[r2SCAN molecular dynamics] (110) surface of aluminum, initially bare, with 1.1 oxygen atoms added per square nanometer, recoil ejection of AlO from the surface, kick along the outward normal to the group AlO as a whole with ligands that it shared with its neighbours, which has 6 Al-Al and 2 O-Al bonds to the surface and whose Al lies 0.43 Å below the highest atom, 0.90 nm² cell at 0 K, one trajectory after a recoil of 6.105 eV: potential energy change at 9.97 fs = 0.76 eV, potential energy change at 20.9 fs = 1.67 eV, potential energy change at 34.32 fs = 1.83 eV, potential energy change at 50.14 fs = 1.93 eV, potential energy change at 64.28 fs = 2.02 eV, potential energy change at 80.74 fs = 2.71 eV
[r2SCAN molecular dynamics] clean RuO2(110), recoil ejection of O from the surface, kick along the outward normal to the O atom, which has 2 O-Ru bonds to the surface and is outermost, 1.18 nm² cell at 0 K, one trajectory after a recoil of 6.021 eV: potential energy change at 6.6 fs = 1.52 eV, potential energy change at 14.87 fs = 3.43 eV, potential energy change at 26.24 fs = 4.70 eV, potential energy change at 39.36 fs = 5.22 eV, potential energy change at 60.36 fs = 5.51 eV
[r2SCAN molecular dynamics] GaN(0001) with three Cl for every four top Ga atoms, recoil ejection of Ga from the surface, kick along the outward normal to the Ga atom, which has 3 Ga-N and 2 Ga-Cl bonds to the surface and lies 2.12 Å below the highest atom, 1.05 nm² cell at 0 K, one trajectory after a recoil of 7.093 eV (remark: may be off, as the trajectory didn't conserve energy well): potential energy change at 219.34 fs = 5.28 eV, potential energy change at 373.72 fs = 5.89 eV, potential energy change at 424.24 fs = 5.51 eV, potential energy change at 488.8 fs = 6.17 eV
[r2SCAN molecular dynamics] bare TiN(100), one impact of a neutral 25 eV Ar atom, incident along the normal, aimed at a point 0.1 Å from the highest atom, which is N, on a line that passes 0.10 Å from N at the top and 0.10 Å from Ti 2.2 Å below the top, slab at 0 K, depths below the host's highest atom, negative above it (remark: one trajectory, not a mean): potential energy change at 54.3 fs = 16.51 eV, potential energy change at 70.4 fs = 14.43 eV, potential energy change at 83.9 fs = 13.73 eV, potential energy change at 97.6 fs = 12.48 eV, potential energy change at 124 fs = 7.11 eV, potential energy change at 138.6 fs = 10.42 eV
[r2SCAN molecular dynamics] α-cristobalite SiO2(101) surface with 4.9 F atoms per nm², one impact of a neutral 50 eV Ar atom, incident along the normal, on a line that passes 0.67 Å from F 0.9 Å above the top and 1.21 Å from Si 0.6 Å below the top, slab at 0 K, depths below the host's highest atom, negative above it (remark: one trajectory, not a mean): potential energy change at 26.6 fs = 8.69 eV, potential energy change at 33.4 fs = 12.45 eV, potential energy change at 66.1 fs = 31.64 eV, potential energy change at 112.8 fs = 27.70 eV, potential energy change at 132.6 fs = 25.90 eV, potential energy change at 169.2 fs = 22.65 eV
[r2SCAN molecular dynamics] (2×1)-reconstructed Si(100) surface with one H per dimer atom, to which 5.1 HCl per nm² are then added, recoil ejection of SiH3 from the surface, kick along the outward normal to the group SiH3 as a whole, which has 1 Si-Si bond to the surface and whose Si lies 2.39 Å below the highest atom, 1.18 nm² cell at 0 K, one trajectory after a recoil of 4.047 eV: potential energy change at 195.81 fs = 3.19 eV, potential energy change at 241.3 fs = 3.39 eV, potential energy change at 280.9 fs = 3.22 eV
[r2SCAN molecular dynamics] fluorinated monoclinic HfO2(-111) with 18.3 F per nm², after 4.6 exchanges per nm² of O for 2 F, one impact of a neutral 25 eV Ar atom, incident along the normal, on a line that passes 0.85 Å from F 2.1 Å below the top and 1.61 Å from Hf 2.9 Å below the top, slab at 0 K, depths below the host's highest atom, negative above it (remark: the total energy wasn't well conserved; one trajectory, not a mean): potential energy change at 34.7 fs = 7.22 eV, potential energy change at 39 fs = 7.23 eV, potential energy change at 62.5 fs = 11.24 eV, potential energy change at 110.1 fs = 15.38 eV, potential energy change at 181.9 fs = 11.92 eV, potential energy change at 223.9 fs = 10.30 eV